Simulation summary

With HSE06, we obtain for the boron-hydrogen pair (B<sub>Si</sub>–H<sub>i</sub>) in low quartz (SiO<sub>2</sub>) (charge +1, spin 1/2, about C1 symmetry, nucleus: B with 4 O at 1.37 to 1.60 Å, part of the defect, 1.48 Å from the atom with the most spin) (remark: HSE06, which gave the structure, may spread the hole too far; in a test radical the isotropic part was over 25% off the all-electron value) a smallest-magnitude principal value of the ¹¹B hyperfine tensor of -16.9 MHz, a middle ¹¹B hyperfine tensor eigenvalue (ordered by magnitude) of -20.4 MHz, a boron-11 HFC principal value (largest in magnitude) of -26.5 MHz and a core polarisation term of the ¹¹B isotropic HFCC of 1.93 MHz. With HSE06, we obtain for a vacancy of B next to a vacancy of N in BN in F-43m (charge +1, spin 1/2, about Cs symmetry, nucleus: B with 4 N at 1.52 to 1.58 Å, 1.52 Å from the atom with the most spin, mean of 2 alike) (remark: in a test radical the isotropic part was over 25% off the all-electron value) a smallest-magnitude principal value of the ¹¹B hyperfine tensor of -12.4 MHz, a middle ¹¹B hyperfine tensor eigenvalue (ordered by magnitude) of -21.3 MHz, a boron-11 HFC principal value (largest in magnitude) of -22.0 MHz and a core polarisation term of the ¹¹B isotropic HFCC of 1.66 MHz.